First-principles data

HSE06 predicts that Y on Hf's site next to interstitial H in HfO2 (Pca21) (charge -1, spin 1/2, about C1 symmetry, nucleus: H with 1 O at 1.53 Å, 2 Hf at 2.18 to 2.39 Å and 1 Y at 2.39 Å, part of the defect and with the most spin) (remark: this charge is never the stable one; the electron may be partly the host's own) has an isotropic hyperfine constant a of the ¹H nucleus of 781 MHz, a ¹H anisotropic hyperfine constant b (A∥ = a + 2b) of 7.84 MHz, a spin-up minus spin-down electron count in the atom's Voronoi cell of 0.473 electrons, a N_s↑ − N_s↓ in the atom's PAW sphere of 0.203 electrons and a l = 1 component of the spin population in the atom's PAW sphere of 0.006 electrons.